DFT results

With DFT (PBE), we obtain for Co7Fe9 in Pm-3m (-1.6% strain applied along the [110] axis) a density of states within about 0.4 eV of the Fermi level of 0.633 states/eV per atom, a spin polarisation near the Fermi level of -45.18 %, a largest spin moment on one atom of 2.756 μB, an energy relative to the unstrained cell of 2.496 meV/atom and a uniaxial stress, positive in tension of -4.256 GPa.
With GFN1-xTB (tight binding), we obtain for MoW2TiS8 in P3m1 (uniaxially strained by +3% along [11-20], zero transverse strain) a density of states within about 0.4 eV of the Fermi level of 0.260 states/eV per atom, an energy relative to the unstrained cell of 7.698 meV/atom and a uniaxial stress, positive in tension of 4.598 GPa.
Calculations on Pd4Se3S5 in R3 (-1.6% biaxial strain in the (0001) plane) with DFT (PBE) yield a density of states within about 0.4 eV of the Fermi level of 0.598 states/eV per atom, an energy relative to the unstrained cell of 3.660 meV/atom and a mean in-plane stress, positive in tension of -1.952 GPa.
With DFT (PBE), we obtain for Nb3MoSi8 in P2/m (on the lattice of W3MoSi8) a density of states within about 0.4 eV of the Fermi level of 0.289 states/eV per atom.